In2GaAlN4 (space group R3m), (11-20) surface, 8.3 Å film; GGA-PBE (remark: doubtful: it includes the strain energy of another functional's geometry); surface energy 1.25 J/m2
PbSSnTe (space group R3m), (11-20) slab, thickness t = 6.6 Å; MACE-MPA-0 (machine-learned potential); surface energy 0.32 J/m2
BaPSe3 (space group P21/c), (010) slab, thickness t = 16.3 Å; PBE+D3 (remark: doubtful: it includes the strain energy of another functional's geometry); surface energy 0.54 J/m2
GeNiPtSi (space group P4mm), (110) slab, thickness t = 4.7 Å; GGA-PBEsol; surface energy 0.81 J/m2
Al2CoRu (space group P4/mmm), (110) slab, thickness t = 4.1 Å; r²SCAN (remark: doubtful: it includes the strain energy of another functional's geometry); surface energy 2.34 J/m2
α-Bi2Mg3 (space group P-3m1), (11-20) slab, thickness t = 9.4 Å; PBE+D3(BJ) (remark: doubtful: it includes the strain energy of another functional's geometry); surface energy 0.65 J/m2
BiSb (space group R3m), (11-20) slab, thickness t = 6.7 Å; GGA-PBEsol; surface energy 0.52 J/m2
AlB2-type B2Mo, (11-20) slab, thickness t = 13.6 Å; rev-vdW-DF2 (remark: doubtful: it includes the strain energy of another functional's geometry); surface energy 2.58 J/m2
AsGa3PSb (space group Imm2), (100) slab, thickness t = 6.0 Å; PET-OMat-S+D3(BJ) (machine-learned potential); surface energy 0.79 J/m2
Al9Ir2 (space group P21/c), (001) slab, thickness t = 8.7 Å; GGA-PBE; surface energy 1.57 J/m2
wurtzite SeZn, (10-10) slab, thickness t = 3.4 Å; rev-vdW-DF2 (remark: doubtful: it includes the strain energy of another functional's geometry); surface energy 0.36 J/m2 [measured: SeZn (F-43m): surface energy 0.6 J/m² ((110) face, fracture energy, fracture experiments)]
HfZrTi4N6 (space group C2/m), (100) surface, 9.2 Å film; GGA-PBEsol; surface energy 2.97 J/m2
LaSO (space group Cmce), (110) surface, 10.9 Å film; PBE+D3(BJ) (remark: doubtful: it includes the strain energy of another functional's geometry); surface energy 1.11 J/m2
CoNiCuSn (space group P21/m), (010) surface, 6.4 Å film; MACE-MPA-0 (machine-learned potential); surface energy 1.13 J/m2
LiMnAs (space group P4/nmm), (100) surface, 5.7 Å film; MACE-MPA-0 (machine-learned potential) (remark: not the ground state); surface energy 0.62 J/m2
C2Ge3Si5 (space group I-4m2), (100) slab, thickness t = 3.6 Å; optB88-vdW (remark: doubtful: it includes the strain energy of another functional's geometry); surface energy 0.96 J/m2
HfO4Zr (space group P21/m), (010) slab, thickness t = 3.6 Å; LDA (remark: doubtful: it includes the strain energy of another functional's geometry); surface energy 1.24 J/m2
LiFeP (space group P4/nmm), (100) surface, 3.6 Å film; r²SCAN+rVV10 (remark: doubtful: it includes the strain energy of another functional's geometry); surface energy 1.85 J/m2
Al3IrRh2 (space group C2/m), (001) slab, thickness t = 19.0 Å; PET-OMat-S (machine-learned potential); surface energy 1.69 J/m2
ilmenite TiFeO3 (space group R-3), (10-11) surface, 8.3 Å film; PET-OMat-S (machine-learned potential); surface energy 1.01 J/m2
SrHfO3 (space group Pnma), (100) surface, 8.6 Å film; PET-MAD-S 1.6+D3(BJ) (machine-learned potential); surface energy 1.70 J/m2
MoMn (space group Cmmm), (100) surface, 7.8 Å film; GGA-PBE; surface energy 2.44 J/m2
NaGeN (space group P63mc), (11-20) surface, 4.7 Å film; PBE+D3 (remark: doubtful: it includes the strain energy of another functional's geometry); surface energy 0.90 J/m2
LaPd2Zn (space group P63/mmc), (10-10) surface, 3.8 Å film; GGA-PBEsol; surface energy 1.52 J/m2